Simulation summary

TiAl7 (Fm-3m), neutral Al vacancy defect (next to 12 Al), supercell of 32 atoms, under aluminum-rich conditions
functional: DFT-PBEsol
formation energy: 0.1 eV

HgSe (Pnma)
functional: mTASK
hole effective mass (harmonic mean over directions): 0.683 m0
observed: HgSe (zinc blende, F-43m): hole mass = 0.78 m_e (single value)

PbCdSn2S4 (Pm), sheet, 1-layer
functional: r2SCAN+rVV10
remark: doubtful
ionisation energy: 3.5 eV

La4Pt3Ag (Pmm2), substitutional Zn on the Ag site, on 1 of 4 sublattice sites
functional: r2SCAN+D3(BJ)-ATM
DOS within ~0.4 eV of EF: 0.773 states/eV per atom

MgLaNi2P2 (P-3m1)
functional: r2SCAN+rVV10
DOS within ~0.2 eV of EF: 0.462 states/eV per atom

Ba4SrMg3Si4 (Pm)
functional: revPBE0
calculated bandgap energy: 1.0 eV

RbKSb2S4 (C2)
functional: B3LYP
calculated largest gap near EF: 2.775 eV
calculated gap between the highest occupied and lowest unoccupied levels: 2.775 eV

PdCu6Zn (P-6m2), substitutional Pt on the Pd site, on 1 of 6 sublattice sites
functional: DFT-r2SCAN
DOS within ~0.4 eV of EF: 0.314 states/eV per atom

Al5PSb4 (I-4), (100) facet, d_slab = 9.5 Å
functional: DFT-PBEsol
electron affinity χ: 4.5 eV

LaYZnAl (F-43m), neutral La vacancy defect, 32-atom supercell, referenced to the pure elements
functional: PET-MAD-S 1.6 (machine-learned potential)
formation energy: 2.6 eV

Sr7H12Cl2 (P-6), substitutional Na on the Sr site (3-fold site), on 1 of 14 sublattice sites
functional: DFT-r2SCAN
a-axis lattice constant: 9.903 Å
c-axis lattice parameter: 3.949 Å
average bond length at the dopant site (3 nearest neighbors): 2.254 Å
relative variation of the volume per atom: -0.916 %

Sr2Pt2GaAl (C2/c), neutral Al interstitial, 24-atom cell, from the pure elements
functional: DFT-r2SCAN
formation energy: 1.6 eV

Mo4S2Te5Se (Pm)
functional: DFT-HSE06
remark: doubtful: it includes the strain energy of another functional's geometry
ΔH_mix relative to Mo2STe3 (Pmn21) and Mo2SSe3 (Pmn21): 0.754 meV atom⁻¹

Pt2Ni2Cu2Al9 (P-3m1), substitutional Zn on the Al site (next to 6 Ni), on 1 of 27 sublattice sites
functional: DFT-r2SCAN
DOS within ~0.4 eV of EF: 0.206 states/eV per atom

Cu9ZnGa2 (P4/mmm), neutral H interstitial defect, 48-atom supercell, referenced to the pure elements
functional: DFT-HSE06
remark: doubtful: it includes the strain energy of another functional's geometry
formation energy: 0.6 eV

SnGe4C (Cm), (010) facet, d_slab = 7.6 Å
functional: DFT-r2SCAN
specific surface energy: 0.8 J/m^2